{"compound": "matlockite-type strontium fluorochloride", "method": "DFT-HSE06", "calculated band-gap energy [eV]": 7.37}